Calculated properties

At the r2SCAN level, ZnInGaSeS3 (P1) shows a shear modulus of 24.0 GPa, a Young's modulus of 60.6 GPa, a Poisson ratio of 0.27, a density of 4.27 g/cm³, a hydrostatic bulk modulus of 42.8 GPa and a universal anisotropy index of 1.1.
At the r2SCAN level, cubic AgSeF6 (Fm-3m) shows a unscreened plasma energy of free electrons of 2.68 eV, a lowest plasmon of 1.11 eV, an interband onset of 1.17 eV, a width of clear window above plasmon of 0.07 eV, a plasmonic quality −ε1/ε2 at 633 nm of 4.4 and a sunlight absorbed by an opaque piece of 60 %.
According to r2SCAN, tetragonal Y2MgSn9 (P4/mmm) has an electrons per atom (filled shells, Y 4d) of 2.3, a band centre from the Fermi level (filled shells, Y 4d) of -2.85 eV, an electrons per atom (filled shells, Sn 5s) of 1.6, a band centre from the Fermi level (filled shells, Sn 5s) of -7.01 eV, an electrons per atom (filled shells, Sn 5p) of 2.6 and a band centre from the Fermi level (filled shells, Sn 5p) of -3.31 eV.
At the r2SCAN level, monoclinic SrLa3Rh4O12 (Pm) shows a mean Bader basin volume (Sr) of 15.2 Å³, a mean Bader basin volume (La) of 17.1 Å³, a mean Bader basin volume (Rh) of 11.5 Å³ and a mean Bader basin volume (O) of 11.4 Å³.
According to r2SCAN, MnFeGe (P-62m) has an absorption of a small sphere in water (400 to 700 nm) of 15 μm²/μm³ and an absorption of a small sphere in water (700 to 1350 nm) of 3.7 μm²/μm³.
According to HSE06, monoclinic CsAgVBr6 (C2) has a computed least direct gap of 1.27 eV.
At the r2SCAN level, tetragonal HfNiIrZn (I-4m2) shows an electrons per atom (filled shells, Hf 5d) of 3.3, a band centre from the Fermi level (filled shells, Hf 5d) of -3.18 eV, an electrons per atom (filled shells, Ni 3d) of 8.9, a band centre from the Fermi level (filled shells, Ni 3d) of -2.07 eV, an electrons per atom (filled shells, Ir 5d) of 8.2 and a band centre from the Fermi level (filled shells, Ir 5d) of -3.09 eV.
According to r2SCAN, tetragonal Mn2FeIr (I-4m2) (remark: metallic, and in good metals electrons carry most of the heat) has a bulk over shear modulus of 1.89, a longitudinal sound speed of 4.93 km/s, a transverse sound speed of 2.74 km/s, a mean sound speed of 3.05 km/s, a Debye temperature of 382 K and a minimum lattice thermal conductivity of 1.0 W/(m K).
According to r2SCAN, orthorhombic TbPtAl (Pnma) has a unscreened plasma energy of free electrons of 3.53 eV, a least unscreened plasma energy over polarisations of 2.82 eV, a lowest plasmon of 15.17 eV, a plasmonic quality −ε1/ε2 at 633 nm of 0.22, a sunlight absorbed by an opaque piece of 41 % and a daylight through a 10 nm film of 31 %.
At the r2SCAN level, Li2Pb3HfS6 (C2/m) shows a nearest neighbours (Hf–S) of 2.56 Å, a nearest neighbours (Li–S) of 2.64 Å and a nearest neighbours (Pb–S) of 2.83 Å.
According to r2SCAN, cubic Ti6In2CO (Fm-3m) has an absorption of a small sphere in water (400 to 700 nm) of 12 μm²/μm³ and an absorption of a small sphere in water (700 to 1350 nm) of 5.5 μm²/μm³.
According to r2SCAN, tetragonal SrCu2Al2 (I4/mmm) has an elastic constant (C11) of 118 GPa, an elastic constant (C12) of 32.1 GPa, an elastic constant (C13) of 49.6 GPa, an elastic constant (C33) of 92.2 GPa, an elastic constant (C44) of 48.3 GPa and an elastic constant (C66) of 28.5 GPa.
According to r2SCAN, orthorhombic Na3B5O9·H2O (Pca21) has a shear modulus of 41.8 GPa, a Young's modulus of 105 GPa, a Poisson ratio of 0.26, a density of 2.52 g/cm³, a hydrostatic bulk modulus of 72.3 GPa and a universal anisotropy index of 0.96.
At the r²SCAN+U level, LiMnF4 (P21/c) shows an elastic constant (C46) of -12.3 GPa.
At the r2SCAN level, monoclinic La2Mo3O12 (C2/c) shows an electron mass (at 5° from the normal to the ab plane) of 3.7 m_e, an electron mass (at 5° from a) of 4.8 m_e and an electron mass (along b) of 18 m_e.
At the r2SCAN level, cubic Fr2TlScF6 (Fm-3m) shows an energy of formation of -3.32 eV/atom.
According to r2SCAN, orthorhombic V6RuIr5 (Cmmm) has a states at the Fermi level per eV per atom of its element (V 3d) of 1.27, a states at the Fermi level per eV per atom of its element (Ru 4d) of 0.63 and a states at the Fermi level per eV per atom of its element (Ir 5d) of 0.47.
At the r2SCAN level, HfVAl6 (P4/mmm) shows a quadrupole coupling size (V) of 6.04 MHz and a highest NQR line (V) of 1.29 MHz.
According to r2SCAN, tetragonal ZrPdPtAu (I-4m2) has a states at Fermi level with spin-orbit coupling of 0.32 per eV per atom.
According to r2SCAN, rhombohedral Ca2LaMg2In2 (R-3m) has a magnetisation of 0.042 T and a spin polarisation at Fermi level of 46 %.
At the r2SCAN level, Ni4GaAl3 (P4/mmm) shows an interband ε2 (3 eV) of 11 and an interband ε2 (5 eV) of 8.2.
At the r2SCAN level, orthorhombic MgZnHfO4 (Imma) shows an electron mass (along a) of 0.38 m_e, an electron mass (along c) of 0.41 m_e and an electron mass (along b) of 0.45 m_e.
At the HSE06 level, trigonal KTl3Co2Cl8 (P-3m1) shows a sizes of the largest moments within atomic spheres (Co) of 2.58 μB.
At the r2SCAN level, BaAu2Ga5 (Immm) shows a width of hyperbolic range of 0.00 eV and a mean interband ε2 from 800 to 2500 nm of 47.